Simulation summary

At the harmonic transition-state theory on r²SCAN+rVV10//rev-vdW-DF2 level, the N₂O* → NO* + N* step on iridium(111) carrying 2.5 preadsorbed N,N'-dimethylacetamidinate (Me-amd) ligands per nm² (1.61 nm² cell, Me-amd: N,N'-dimethylacetamidinate) (remark: the same calculation in rev-vdW-DF2 missed its lab check on clean surfaces' barriers; the barrier may be too high, as the path starts above the reactants' lowest state) shows a log10 k_fwd (s⁻¹) at 200 °C of 5.8, a log10 k_fwd (s⁻¹) at 300 °C of 7.0, a log10 k_fwd (s⁻¹) at 400 °C of 7.9, a log10(k_rev/s⁻¹) at 300 °C, per site at unit coverages of -3.0 and a log10 of the reactive sticking coefficient at 300 °C, neglecting site blocking by the layer of 0.0.

According to HSE06 on r²SCAN+rVV10 geometries, antipolar orthorhombic (Pbca) HfO₂ doped with 6.25 cat.% Sc, charge-compensated by oxygen vacancies on 1.56% of the O sites (Hf₃₀Sc₂O₆₃ SQS supercell, one configuration, matched to the polar phase's (001) plane at +2% biaxial strain, own lowest-energy orientation) (remark: not checked against measurements) has an offset of the highest occupied level from that of the polar Pca2_1 film, aligned at the anions of -0.09 eV and a conduction-band offset relative to the polar Pca21 film (anion-aligned) of 0.04 eV.

According to LAK on r²SCAN geometries, an O atom (bonded to 4 In; 3.55 Å from the defect) (the lower in coupling of 2 such) at interstitial H (charge -1; as H on metal; nearest metals In at 1.8 Å, Zn at 1.9 Å, In at 2.8 Å, Zn at 2.9 Å and In at 2.9 Å) in non-crystalline In-Zn oxide of metal composition In:Zn = 5:1 (remark: such values missed their lab check; a learned potential made the glass; usually not the lowest form at this charge) has a ¹⁷O quadrupole coupling constant (C_Q) of 0.95 MHz.

According to HSE06 (relaxed in HSE06), interstitial O in amorphous In-Ga-Zn-O with an In:Ga:Zn atomic ratio of 2:1:2 (remark: a learned potential made the glass; not checked against measurements, and a related check on crystals missed) has a σ(U) over sites of 0.21 eV.

At the HSE06 on r²SCAN geometries level, an O atom (bonded to 4 In; 3.07 Å from the defect) at interstitial H (charge -1; as H on metal; nearest metals In at 2.0 Å, In at 2.1 Å, In at 2.4 Å, In at 2.8 Å and In at 3.3 Å) in a-In₂O₃ (remark: such values missed their lab check; a learned potential made the glass; usually not the lowest form at this charge) shows a ¹⁷O quadrupole coupling constant (C_Q) of -2.03 MHz.

According to HSE06 on r²SCAN+rVV10 geometries, a bilayer of GaSe-type Ga2SSe (Se-Ga-Ga-S from the bottom) on ZrS2 in AbC AbbA stacking (sites labeled bottom to top, uppercase for anions and lowercase for cations, strained to the same lattice parameter) (remark: not checked against measurements) has a calculated band gap E_g of 1.25 eV.

At the harmonic transition-state theory on optB88-vdW//rev-vdW-DF2 level, bond scission in MoF₅* yielding MoF₄* + F* on Si-terminated Mo₃Si(110) after adsorption of an additional 17.7 Si atoms nm⁻² (surface cell area 1.35 nm²) (remark: the same calculation in rev-vdW-DF2 missed its lab check on clean surfaces' barriers; the barrier may be too high, as the path starts above the reactants' lowest state; the surface itself rearranges; the search may have missed a lower arrangement of the layer; the barrier may be too low, as DFT didn't follow the whole path) shows a log10 of the reaction probability per gas-surface collision at 300 °C of 0.0.

At the ωB97M-V/SMD//B3LYP-D4 level, the aqueous cleavage of the Si-Si bond of SiF3-Si(OH)3 (a cluster model of silicon) by OH⁻ (3 further explicit waters, etchant at 1 mol/L, associative path) (remark: this method missed its lab check) shows an electronic part (gas phase) of the Gibbs activation barrier at 25 °C of 13.9 kJ/mol, a continuum solvation correction ΔΔG_solv to the free-energy barrier at 25 °C of 85.4 kJ/mol, a zero-point energy contribution to the Gibbs free energy of activation at 25 °C of -6.0 kJ/mol, a thermal enthalpy part of the Gibbs energy barrier at 25 °C of 1.0 kJ/mol and a ΔG‡ − ΔH‡ at 25 °C (entropic term, −TΔS‡) of -6.0 kJ/mol.

At the r²SCAN on HSE06 geometries level, Zn on Al's site next to Zr on Al's site in wurtzite AlN (P63mc) (charge -1, spin 1/2, about Cs symmetry, nucleus: Al with 4 N at 1.84 to 1.90 Å, 3.26 Å from the atom with the most spin, mean of 2 alike) (remark: the sign means little, as η is near 1) shows a ²⁷Al quadrupolar coupling constant of 2.80 MHz.

At the r²SCAN+rVV10 level, a Pbcn HfO₂ (111) slab in vacuum (5 cation layers) (O exchanged for NH on both surfaces at 2 per 48 Å² each, indexed to lattice parameters 4.9, 5.7 and 5.2 Å) (remark: not checked against measurements; the bare film is only metastable; it may have no barrier to the lower form; sensitive to the arrangement of H; only metastable) shows an IP − IP_bare (each from the bulk valence band edge and averaged over both faces) of -0.94 eV.

At the DFT-HSE06 level, a vacant O site near the interface of orthorhombic-phase Hf₀.₅Zr₀.₅O₂(100) on amorphous Al₂O₃ (at a depth of 2.9 Å in amorphous Al₂O₃ from interface 2, 3-fold coordinated by Al) (remark: one site in one model; a lower structure may be missing; this method missed its lab check) shows a Hubbard U of the defect level, U_eff, with q = +1 as the middle charge state of -1.72 eV.

At the rev-vdW-DF2 level, solid-phase BNH₃F₃ (molecular crystal, space group Pbca, Z = 8) (remark: this method missed its lab check on differences between like compounds; melting and decomposition are ignored; the molecule's bonding changes as it leaves the crystal; this functional's sublimation energies depend on the pseudopotentials) shows a base-10 logarithm of the vapor pressure in Pa at 25 °C of -5.8, a base-10 logarithm of the vapor pressure in Pa at 175 °C of 0.9, a base-10 logarithm of the vapor pressure in Pa at 225 °C of 2.3, a base-10 logarithm of the vapor pressure in Pa at 275 °C of 3.3 and a temperature giving 1 Torr saturation vapor pressure over the solid of 493 K.

According to HISS, the complex formed by a vacancy on the gallium sublattice and a calcium-on-gallium substitution in beta-gallia (at Ga sites with 4 O neighbors (average 1.84 Å) and 4 O neighbors (average 1.84 Å), spin moment 4 μB in the +2 charge state and 3 μB in the +1 charge state, with the +1 charge state in a metastable structure) (remark: it has rearranged away from the named sites; one charge is never the lowest (negative U); the same atoms are lower as another defect; the spin is unsure; such values missed their lab check) has a PL FWHM (0 K, electron capture, initial charge +2) of 0.60 eV.

At the DFT-r2SCAN level, β-phase Ga₂O₃ (C2/m) doped on Ga sites to B/(B + Ga) = 1.67 at.% (6.3×10²⁰ B atoms/cm³) (ordered neutral dopant array, site with 4 oxygen neighbours, undoped r2SCAN cell, site symmetry m) (remark: not checked against measurements; another form is close in energy, and other methods may prefer it) shows a fractional change in lattice parameter a upon cell relaxation of 0.184 %, a lattice strain along b if the cell were freed of -0.451 %, a relaxed-cell strain normal to the ab plane of -0.116 %, a linear lattice strain per unit dopant concentration of -2.01 Å3 and a calculated band gap change due to dopant-induced lattice strain alone of 0.027 eV.

According to DFT-r2SCAN, a Zn atom (bonded to 4 O at 1.94 to 2.14 Å) (the lower in coupling of 2 such) in amorphous In-Ga-Zn oxide (In:Ga:Zn = 1:1:2) (defect-free, quenched sample 7) (remark: such values missed their lab check; a learned potential made the glass) has a QCC C_Q for Zn-67 of -22.3 MHz and a η_Q of 0.29.

At the PBEsol on HSE06 geometries level, Mg on Ga's site next to a vacancy of P in zinc-blende GaP (F-43m) (charge -3, spin 1/2, about Cs symmetry, nucleus: Mg with 3 P at 2.59 to 2.64 Å and 3 Ga at 2.80 to 2.95 Å, part of the defect, 2.94 Å from the atom with the most spin) shows a ²⁵Mg nuclear quadrupole coupling constant of -2.43 MHz and a local spin population from Voronoi analysis of 0.060 electrons.

At the r²SCAN+rVV10 level, the reaction N-SiMe(NMe2)2* + NH3 → N-SiMe(NH2)(NMe2)* + HNMe2 (co-reactant's ligand exchange; following N-H* + SiMe(NMe2)3 → N-SiMe(NMe2)2* + HNMe2; the grafted Si is bonded to one NH of the surface) on β-phase Si₃N₄(0001) at coverages of 6.0 NH₂ nm⁻² and 6.0 NH nm⁻² (1.50 nm² supercell) (remark: not checked against measurements) shows an E_ads before reaction (negative = bound) of -0.44 eV, an E(separated products) − E(separated reactants) of 0.04 eV, an energy of the adsorbed products relative to the separated reactants, prior to desorption of -0.32 eV and a desorption energy of the gaseous byproduct of 0.37 eV.

At the B3LYP-D4/C-PCM level, Si-N bond breaking by H2O (aqueous, Si3N4 cluster model SiF₃-N(SiH₃)₂) (+2 explicit H2O, pure H2O, associative) (remark: this method missed its lab check; ωB97M-V's Si-N barriers are far below those from measured etch rates) shows a G(top) − G(bottom) at 25 °C for the two points that set the ωB97M-V barrier of 48.5 kJ/mol.

At the HSE06 on r²SCAN geometries level, interstitial Ag in amorphous Si₄O₅N₂ (charge state q = -1, electron chemical potential at midgap, average over the cells' most stable sites) (remark: not checked against measurements; a learned potential made the glass) shows a solution energy relative to a free Ag atom of 0.02 eV.

At the PBEsol on HSE06 geometries level, N on O's site next to a vacancy of O in hexagonal La2O3 (P-3m1) (charge 0, spin 1/2, on the O site with 6 La at a mean 2.73 Å and the O site with 4 La at a mean 2.39 Å, about Cs symmetry, nucleus: La with 6 O at 2.36 to 2.85 Å and 1 N at 2.41 Å, 5.49 Å from the atom with the most spin) shows a local spin population from Voronoi analysis of 0.001 electrons.

At the DFT-HSE06 level, interstitial F in α-quartz SiO2 (P3221) (net spin 0 μB at charge +1 and 1 μB at charge 0, in a metastable form at charge 0) (remark: the same atoms are lower as another defect; a lower electronic state was found; such values missed their lab check) shows a Franck–Condon relaxation energy in charge state +1 after a vertical transition from charge state 0 of 2.35 eV, a Huang–Rhys factor on the q = +1 potential energy surface, starting from the q = 0 structure of 30, an effective phonon energy ħΩ in charge state +1, along the +1/0 configuration coordinate of 73 meV, a Franck–Condon relaxation energy in charge state 0 after a vertical transition from charge state +1 of 4.68 eV, a Huang–Rhys factor on the q = 0 potential energy surface, starting from the q = +1 structure of 98 and an effective phonon energy ħΩ in charge state 0, along the +1/0 configuration coordinate of 46 meV.

At the optB88-vdW//rev-vdW-DF2 level, C2* → 2 C* on the Rh(100) surface (remark: not checked against measurements) shows a surface reaction energy ΔE, each adsorbate in its own cell of -1.68 eV.

According to r²SCAN + Kubo-Greenwood on PBEsol geometries, randomly placed Si atoms on Al sites in RuAl (Pm-3m) (6.1 per 100 lattice sites, or 12% of the Al sites, atoms at rest, averaged over directions) has a residual resistivity ρ_0 of 2.9 μΩ cm and a residual electrical resistivity normalized by defect concentration of 0.47 μΩ cm per % of sites.

At the DFT-r2SCAN level, an O atom (neighbours Zn at 1.95 Å (which has 4 O), Zn at 2.00 Å (4 O), Ga at 2.04 Å (4 O), Zn at 2.05 Å (4 O); 2.57 Å from the defect) at interstitial H (charge -1; as H on metal; nearest metals Ga at 1.7 Å, Zn at 1.7 Å, Ga at 2.6 Å, Zn at 2.9 Å and Zn at 3.3 Å) in amorphous Ga-Zn oxide (Ga:Zn = 1:2) (remark: such values missed their lab check; a learned potential made the glass; usually not the lowest form at this charge) shows a ¹⁷O quadrupole coupling constant (C_Q) of 2.87 MHz and a η_Q of 0.36.

At the r²SCAN on HSE06 geometries level, the complex formed by an interstitial hydrogen atom and a lanthanum-on-zirconium substitution in zircon-type ZrSiO₄ (charge +2, spin 1, about C1 symmetry, nucleus: Si with 4 O at 1.60 to 1.64 Å, 1.64 Å from the atom with the most spin) (remark: the defect's images may have set the spin's place; the isotropic part lacks core polarization) shows a Fermi-contact hyperfine coupling a for silicon-29 of 13.0 MHz and a ²⁹Si anisotropic hyperfine parameter b (with A∥ = a + 2b) of -0.18 MHz.

At the r²SCAN+rVV10 level, the reaction Ge-Ge + HF → Ge-F + H-Ge of one molecule with one Ge-Ge bond in amorphous GeSe (at one 2.62 Å bond picked for a low transition state, with the attacked Ge bonded to 2 Se and 2 Ge, and the leaving Ge to 1 Se and 2 Ge at angles of 81° and 101° to the bond, at the transition state) (remark: a learned potential made the glass; other bonds change too) shows an imaginary frequency (rest of the glass fixed) of 445 cm-1, an attacked germanium to leaving germanium distance of 3.03 Å, a Ge–F distance (attacked atom to the molecule's F) of 2.63 Å, a F(molecule)–H(transferred) distance of 1.31 Å and a distance of the transferred hydrogen atom from the leaving germanium atom of 1.67 Å.

At the DD-r²SCAN level, the complex formed by a vacancy on the scandium sublattice and an aluminum-on-scandium substitution in bixbyite scandium(III) oxide (most stable geometry for each charge state) (remark: the supercell may bias an open shell's anisotropy; not checked against measurements) shows a lowest principal value of the force dipole tensor at defect charge q = 0 (positive when it dilates the crystal) of -11.2 eV, an intermediate eigenvalue of the elastic dipole tensor in charge state 0 (positive for lattice expansion) of -4.7 eV and an elastic dipole tensor, max. principal value (q = 0, > 0 for expansion) of -1.8 eV.

According to harmonic transition-state theory on RPBE//rev-vdW-DF2, the reaction Ru(C2H5)Cp(CO)2* → RuCp(CO)2* + C2H5* on Ru(10-15) precovered with 8.9 O per nm² (1.69 nm² cell) (remark: the layer has a lower arrangement that the search missed; the program warned about an electronic state; the layer rearranges into a higher form than its reference, and a lower one may exist; the search may have missed a lower arrangement of the layer; may be too fast, as any rise to the separated fragments isn't counted) has a log10 of the reactive sticking coefficient at 300 °C, neglecting site blocking by the layer of -15.2.

According to DFT-r2SCAN, V_O close to the interface in SiO₂/Si(001) model 3 (5.7 Å into the amorphous SiO2 from interface 1, total charge 0, reaction: Si-Si + H2O → Si-OH + H-Si) (remark: one path at one site in one model; not checked against measurements) has a forward energy barrier of 1.33 eV, a reverse barrier of 3.15 eV and a ΔE_rxn of -1.82 eV.

At the HSE06 ΔSCF on r²SCAN geometries level, the O atom (of those within 4 Å) whose 1s level changes most at an O vacancy (charge 0) in amorphous Ga-Zn oxide (Ga:Zn = 5:1) (remark: not checked against measurements; a learned potential made the glass; some sites include a lasting rearrangement of the glass) shows a mean O 1s core-level binding-energy shift over the 7 sites bonded to 3 Ga (relative to the O mean in the defect-free film) of -0.23 eV and a relative O 1s binding energy (O mean in the defect-free film set to zero), mean across the 3 sites with 3 Ga + 1 Zn coordination of -0.05 eV.

According to binary-encounter-Bethe (BEB) theory on G0W0 levels//ωB97X-D3(BJ), gaseous LiCp (name: (cyclopentadienyl)lithium) (remark: this method missed its lab check) has a total electron-impact ionization cross section at the peak of 14.6 Å².

According to DFT-r2SCAN, an O atom (bonded to 1 Ga and 2 Zn; 3.18 Å from the defect) at interstitial H (charge -1; as a hydroxyl; nearest metals Zn at 2.4 Å, Zn at 2.4 Å, Zn at 2.6 Å, Zn at 2.7 Å and Zn at 3.2 Å) in non-crystalline Ga-Zn oxide of metal composition Ga:Zn = 1:1 (remark: not checked against measurements; a learned potential made the glass; metals trap two of the electrons; includes a lasting rearrangement of the glass; without the cell's charged background, about 0.2 eV higher per unit of positive charge; with the core hole its sign may differ) has an O 1s XPS binding energy shift (initial-state approximation) referenced to the mean of all O sites in the defect-free film of -0.31 eV and a ΔE_B(O 1s, initial state) with respect to the same site in the defect-free cell of 0.02 eV.